Q: What does r2SCAN+rVV10 give for a free-standing (001) film of 6 cation layers cut from β (C2/m) Ga2O3 (indexed on a 12.2 × 3.0 × 5.8 Å cell, 2×1 cell, with 1 × (O added as a peroxide) on each face per 37 Å² cell) (remark: not checked against measurements)?
A: The cation interlayer relaxation Δd_1,2 vs. bulk (counted from the surface inward, top and bottom averaged) is 1.1 %, the cation interlayer relaxation Δd_2,3 vs. bulk (counted from the surface inward, top and bottom averaged) is 0.0 % and the cation interlayer relaxation Δd_3,4 vs. bulk (counted from the surface inward, top and bottom averaged) is -0.3 %.

Q: What does DFT-r2SCAN give for the perfect 60° dislocation in GaAs in F-43m (Burgers vector 1/2⟨110⟩, line along ⟨110⟩, glide plane (111), core structure: glide set, with a 5/7 ring and a single period, dipole array with cores 20 Å apart) (remark: the same calculation in HSE06 missed its lab check)?
A: The highest occupied electronic state of the two cores, referenced to the bulk valence band edge (bulk E_g = 0.96 eV) is 0.16 eV and the lowest unoccupied state above the bulk valence band maximum, over both dislocation cores, for a bulk band gap of 0.96 eV is 0.72 eV.

Q: What does ωB97M-V//r2SCAN+rVV10 give for the reaction Zn(CH3)* + F* + Al(CH3)3(g) → Zn(CH3)2* + AlF(CH3)2(g) at a top Zn atom (originally bonded to 4 F and 1 O) on fluorinated wurtzite ZnO(10-10), with 11.9 F per nm² (1.34 nm² cell) (remark: not checked against measurements; a state may be metastable; the surface is metastable, as it has a lower form)?
A: The reaction energy of the ligand's uptake is -0.24 eV.

Task: estimate the DFT-r2SCAN result for a free-standing 1.06 nm diameter [100] nanowire of Nb in Im-3m (16 atoms per repeat) (remark: magnetic here, unlike the bulk, perhaps spuriously).
Answer: mean relative bond-length change Δd/d_0 on relaxing the ideal bulk-truncated structure -2.5 % and maximum transverse internuclear separation d_max in the wire 9.3 Å

Task: estimate the ωB97M-V with measured sublimation enthalpies and rev-vdW-DF2's formation energy of the solid result for the reaction Ni(CH2CHCH2)Cp(g) + 6 SiH2I2(g) → NiSi2(s) + CpH(g) + 4 SiHI3(g) + CH3CHCH2(g) + 3 H2(g) (remark: this method missed its lab check).
Answer: enthalpy change of the reaction at 298 K -2.87 eV

Task: estimate the optB88-vdW//rev-vdW-DF2 result for the reaction Mo(N(CH3)2)4* → Mo(CH3NCH2)(N(CH3)2)3* + H* on Si-terminated hexagonal MoSi2(10-11) (remark: the same calculation in rev-vdW-DF2 missed its lab check; the barrier may be too low, as DFT didn't follow the whole path).
Answer: reaction barrier measured from the adsorbed reactant 0.97 eV and transition-state energy relative to the gas-phase reactant -1.52 eV

Task: estimate the optB88-vdW//rev-vdW-DF2 result for the reaction N2* → 2 N* on Mo/N-terminated β-Mo2N(001) (remark: the same calculation in rev-vdW-DF2 missed its lab check; the barrier may be too low, as DFT didn't follow the whole path).
Answer: reaction barrier measured from the adsorbed reactant 1.39 eV and transition-state energy relative to the gas-phase reactant 0.02 eV

Task: estimate the rev-vdW-DF2 result for an ordered monolayer of the amine C8H19N (R-NH2 → RNH2*, R = octyl) on α-Al₂O₃ (surface orientation (0001), no adsorbates) (coverage 5.11 molecules nm⁻², 1 per surface cell) (remark: this kind of calculation missed its lab check).
Answer: molecular layer thickness, taken as the vertical distance from the uncoated surface's top atom to the layer's top atom, H not counted 10.7 Å

Task: estimate the transition-state theory on rev-vdW-DF2//r2SCAN+rVV10 result for the reaction Si-H* + Hf(MeCp)2Me2 → Si-Hf(MeCp)2Me* + CH4 (Hf(MeCp)2Me2 = dimethylbis(methylcyclopentadienyl)hafnium) on Si(100)-(2×1):H with one H per dimer atom (1.18 nm² slab cell, gas phase at 10 Pa) (remark: this method missed its lab check on sticking probabilities).
Answer: lg(k_rev/s⁻¹), T = 250 °C -5.8 and base-10 logarithm of the reactive sticking coefficient, 250 °C -10.6

Task: estimate the dielectric-dependent range-separated hybrid r2SCAN result for chlorine adatom on a free-standing trigonal-prismatic (2H) MoSe₂ monolayer (remark: such values missed their lab check).
Answer: (+/0) donor level above the valence band 0.37 eV, (+/0) donor level below the conduction band 2.06 eV, ε(+1/0) − E_vac -5.61 eV, (0/-) acceptor level above the valence band 1.17 eV, (0/-) acceptor level below the conduction band 1.27 eV and ε(0/-1) − E_vac -4.82 eV

Task: estimate the DFT-r2SCAN result for Ca2MgPd2 in Immm (remark: not checked against measurements).
Answer: G/A (ballistic) across (001) 0.425 ×10¹⁵ S/m², G/A (ballistic) across (100) 0.533 ×10¹⁵ S/m², G/A (ballistic) across (010) 0.526 ×10¹⁵ S/m², G/A (ballistic) across (110) 0.551 ×10¹⁵ S/m², G/A (ballistic) across (101) 0.547 ×10¹⁵ S/m² and G/A (ballistic) across (011) 0.517 ×10¹⁵ S/m²

Q: What does r2SCAN + T-matrix and Boltzmann transport give for Li on C's site in C in Fd-3m (charge +1, 2 unpaired electrons, Li relaxed off the site, no free-carrier scattering, 1e20 defects/cm³) (remark: this method missed its lab check on dopants that give free carriers; leaves out scattering by the defect's spin or reorientation; rough, as an atom is too loosely held to be harmonic)?
A: The κ_L (300 K, defect mass perturbation only) is 2000 W m-1 K-1 and the κ_L (300 K, defect IFC perturbation only) is 627 W m-1 K-1.

Q: What does HSE06 on r2SCAN geometries give for a Ga atom (bonded to 4 O; to 5 O without the defect; 2.28 Å from the defect) at an O vacancy (charge +2; the missing O was bonded to 1 In, 1 Ga and 2 Zn; nearest metals Zn at 1.7 Å, Zn at 2.1 Å, Ga at 2.3 Å, In at 2.7 Å and Zn at 3.1 Å) in a-In–Ga–Zn–O with cation ratio In:Ga:Zn = 1:1:4 (remark: such values missed their lab check; a learned potential made the glass; the sign means little, as η is near 1)?
A: The quadrupole interaction constant C_Q of the ⁷¹Ga nucleus is -21.7 MHz.

Q: What does ωB97M-V/SMD//B3LYP-D4 give for the breaking of the silicon-silicon bond in Si(SiH₃)₂(OH)-SiH₃ (a molecular model of silicon) by the HF₂⁻ ion in water (no further explicit waters, etchant at 1 mol/L, associative path) (remark: this method missed its lab check; with so few waters the separated reactants lie too high, so the etchant seems too reactive)?
A: The gas-phase electronic contribution to the activation free energy at 25 °C is -105.2 kJ mol⁻¹, the ΔΔG‡_solv (continuum model, 25 °C) is 127.3 kJ mol⁻¹, the zero-point energy contribution to the Gibbs free energy of activation at 25 °C is 1.8 kJ mol⁻¹, the thermal enthalpy contribution to the Gibbs free energy of activation at 25 °C is 1.4 kJ mol⁻¹ and the entropic barrier −TΔS‡ at 25 °C is 34.9 kJ mol⁻¹.

Q: What does PBEsol ΔSCF on r2SCAN+rVV10 geometries give for an O atom (in C3H6O2; bonded to H and C; donating an H bond to O) of reacted EtCOOH (turned into C4H9O2 (with CH3 from the slab, on Si)) on amorphous SiO2 with 4.1 Si-CH3 per nm² (coverage 0.69 per nm²) (remark: its lab check passed, but had no case like this; one small patch, and a learned potential made the glass; other products may be lower)?
A: The BE(O 1s) relative to E_vac of the surface prior to adsorption (single-line experimental calibration) is 537.89 eV and the O 1s binding energy shift relative to the substrate peak is 0.58 eV.

Task: estimate the HSE06 on r2SCAN geometries result for an H atom (neighbours Ga at 1.66 Å (which has 3 O), Zn at 1.70 Å (3 O); nearest O at 2.67 and 2.81 Å) at an O vacancy holding one H (charge 0; as H on metal; the missing O was bonded to 1 Ga and 2 Zn; nearest metals Ga at 1.8 Å, Zn at 2.1 Å, Zn at 2.7 Å, Zn at 2.8 Å and Zn at 3.7 Å) in a-In–Ga–Zn–O with cation ratio In:Ga:Zn = 1:1:2 (remark: not checked against measurements; a learned potential made the glass; it may ionize in a larger cell; this form is never the stable one in HSE06).
Answer: one-third of the trace of the ¹H hyperfine tensor 12.8 MHz, ¹H HFCC (smallest-magnitude principal component) 11.1 MHz, principal hyperfine parameter A_ii of ¹H (second largest in magnitude) 11.3 MHz and principal value of A(¹H) with the largest magnitude 16.2 MHz

Q: What does RPBE//rev-vdW-DF2 give for RuCl(CO)* → RuCl* + CO* on Ru(0001)?
A: The reaction barrier measured from the adsorbed reactant is 0.53 eV.

Q: What does DFT-PBEsol give for polar orthorhombic (Pca21) Hf0.5Zr0.5O2 with La on 12.5% of the cation sites, Ti on 6.25% of the cation sites and compensating vacancies on 3.12% of the O sites (stress-free, one quasi-random Hf13Zr13La4Ti2O62 cell) (remark: not checked against measurements)?
A: The a-axis length is 5.262 Å, the b-axis length is 5.122 Å and the lattice constant c is 5.137 Å.

Task: estimate the DFT-r2SCAN result for a Zn atom (with a share of the trapped electrons; neighbours O at 1.94 and 1.98 Å; nearest metal Ga at 2.43 Å; 1.22 Å from the defect) at an O vacancy holding one H (charge -1; as H on metal; the missing O was bonded to 2 Ga and 1 Zn; nearest metals Zn at 1.2 Å, Ga at 1.8 Å, Ga at 2.2 Å, Zn at 3.1 Å and Zn at 3.6 Å) in amorphous In-Ga-Zn oxide (In:Ga:Zn = 1:3:2) (remark: not checked against measurements; a learned potential made the glass; metals trap two of the electrons, and in HSE06 such forms are almost never as stable as charge +1; includes a lasting rearrangement of the glass; without the cell's charged background, about 0.2 eV higher per unit of positive charge; with the core hole its sign may differ).
Answer: initial-state zinc 1s core-electron binding energy minus its mean value in the film without defects 0.94 eV and initial-state ΔBE(Zn 1s) vs. the same atom without the defect 1.02 eV

Q: What does HSE06 at r2SCAN's lattice give for Si on Hf's site next to interstitial H in HfO2 in Pca21 (charge -1, C1 symmetry, local vibrational mode: the 2nd highest of 6, a bend or wag of H across its bond to Si)?
A: The vibrational frequency in the harmonic approximation is 952 cm-1.

Q: What does CCSD(T)//ωB97X-D3(BJ) give for the gas-phase electron-impact dissociative ionization e + TeO₂Br₂ → TeOBr₂⁺ + O + 2e (remark: not checked against measurements)?
A: The thermochemical threshold E_th(0 K) is 12.28 eV.

Task: estimate the RPBE on r2SCAN geometries result for vacancy-mediated copper diffusion in hexagonal MoP in P6̄m2, No. 187 (replacing phosphorus, paired with a vacancy on the P sublattice, rich limits from elemental solids or vacancy formation energy falling to zero, secondary compounds ignored) (remark: the same calculation in r2SCAN missed its lab check; diffusion in real samples may be far faster).
Answer: Mo-rich activation energy for diffusion via equilibrium vacancies 3.35 eV and P-rich activation energy for diffusion via equilibrium vacancies 4.60 eV

Q: What does DFT-r2SCAN give for Cl on O's site in amorphous Ga-Zn oxide (Ga:Zn = 1:2) (at an O site originally bonded to Ga at 1.85 Å, Zn at 1.97 Å, Zn at 2.02 Å, Zn at 2.12 Å) (remark: a learned potential made the glass; not checked against measurements; one site in one model; the ion has left its site, so it's more like an interstitial near a neutral vacancy)?
A: The (+/-) transition level below the conduction band is -0.26 eV.

Task: estimate the ωB97M-V//ωB97X-D3(BJ) result for dissociative electron attachment to gas-phase MoHF yielding H⁻ and MoF (remark: not checked against measurements).
Answer: thermochemical threshold E_th(0 K) 1.83 eV

Task: estimate the LAK on r2SCAN geometries result for an O atom (bonded to 2 Ga and 1 Zn; 3.67 Å from the defect) at an O vacancy (charge 0; the missing O was bonded to 3 Ga; nearest metals Ga at 1.5 Å, Ga at 1.6 Å, Ga at 2.2 Å, Ga at 3.4 Å and Ga at 3.7 Å) in non-crystalline Ga-Zn oxide of metal composition Ga:Zn = 5:1 (remark: such values missed their lab check; a learned potential made the glass).
Answer: electric quadrupole coupling constant C_Q of the O-17 nucleus 5.58 MHz

Task: estimate the r2SCAN on HSE06 geometries result for N on O's site next to N on O's site in InGaZnO4 in P2/m (Ga and Zn ordered in rows, charge +3, spin 1/2, on the O site with 2 Ga and 2 Zn at a mean 1.99 Å and the O site with 1 Ga and 3 In at a mean 2.15 Å, about Cs symmetry, nucleus: Ga with 3 O at 1.80 to 1.83 Å and 1 N at 1.98 Å, 2.47 Å from the atom with the most spin) (remark: the isotropic part lacks core polarization; in a test radical the isotropic part was over 25% off the all-electron value).
Answer: isotropic hyperfine parameter a(⁶⁹Ga) 324 MHz and dipolar hyperfine coupling T(⁶⁹Ga) (A∥ = A_iso + 2T) 26.9 MHz

Q: What does r2SCAN-D4//ωB97X-D3(BJ) give for the gas-phase dissociative ionization e⁻ + Mo(NtBu)H2 → MoH2⁺ (rearranged) + NtBu + 2 e⁻ (remark: not checked against measurements)?
A: The thermochemical threshold E_th(0 K) is 11.63 eV.

Q: What does r2SCAN ΔSCF on r2SCAN+rVV10 geometries give for a P atom (bonded to 3 H, and to Ti of the surface) of intact adsorbed PH3 on clean (001) face of TiSi₂ in the C54 structure (adsorbed at a surface density of 0.64 × 10¹⁴ per cm²) (remark: not checked against measurements; the thin slab distorts; the surface is metastable, as it has a lower form; at best metastable, as a reacted form is lower)?
A: The ΔE_B(P 2p3/2) relative to P bound to 3 H in PH₃(g), with the adsorbate-free work function φ added to the Fermi-referenced E_B is -2.16 eV, the P 2p3/2 binding-energy shift excluding final-state relaxation, with the pre-adsorption surface work function added (reference: P bonded to 3 H in gas-phase PH₃) is 0.99 eV and the screening contribution to the P 2p3/2 binding energy shift with respect to P bound to 3 H in gaseous PH₃, with the work function of the adsorbate-free surface added is -3.15 eV.

Task: estimate the HSE06 (partly with r2SCAN force constants) + T-matrix and Boltzmann transport result for Zr on Ga's site in zinc-blende GaP in F-43m (charge +1, no free-carrier scattering, 1e20 defects/cm³) (remark: the same calculation in r2SCAN missed its lab check on dopants that give free carriers; the defect's scattering is probably a little low; from a small supercell, whose images affect the defect strongly).
Answer: lattice thermal conductivity κ_L at 200 K 57.3 W m-1 K-1, lattice thermal conductivity κ_L at 400 K 32.0 W m-1 K-1 and lattice thermal conductivity κ_L at 600 K 23.0 W m-1 K-1

Task: estimate the ωB97M(2)//PBE0-D3(BJ) result for the gas-phase reaction Ir(iPr-amd)3 + H2O → Ir(OH)(iPr-amd)2 + HiPr-amd (iPr-amd: N,N'-diisopropylacetamidinato) (remark: not checked against measurements; the saddle lies below the separated products; the barrier from the reactants' complex may be much higher).
Answer: one-step barrier height in enthalpy at 298 K with respect to the free reactants 92.5 kJ mol⁻¹

Q: What does rev-vdW-DF2 give for the surface dissociation step Ti(NH)I₃* + * → Ti(NH)I₂* + I* on N/Ti-terminated TiN(100)?
A: The Ti-I bond length in the transition state (breaking bond) is 4.25 Å, the imaginary frequency of the transition state (magnitude, rigid slab) is 17 cm-1, the net Bader charge of the adsorbate at the transition state is -0.93 e and the ZPE difference between transition state and initial state is -0.01 eV.

Task: estimate the rev-vdW-DF2 result for HNEtMe adsorbed on bare W(110) (undissociated, 0.88 molecules/nm²).
Answer: d_min(N_ads-W_surf) 2.33 Å